DFT results

formula  system  theory  remark  result
ferroelectric LiTaO3  point defect Pd_i  r2SCAN  the guest may have taken a host atom's site  palladium Bader net charge at a total defect charge of +4 1.51 e; palladium Bader net charge at a total defect charge of +3 1.28 e; palladium Bader net charge at a total defect charge of +2 1.05 e; palladium Bader net charge at a total defect charge of +1 0.66 e; palladium Bader net charge at a total defect charge of 0 0.25 e
rutile GeO2  point defect Pd_Ge  r2SCAN  -  palladium Bader net charge at a total defect charge of 0 1.63 e; palladium Bader net charge at a total defect charge of -1 1.42 e
B20 RuSi  point defect Pd_i  r2SCAN  -  palladium Bader net charge at a total defect charge of 0 -1.72 e; palladium Bader net charge at a total defect charge of -1 -1.73 e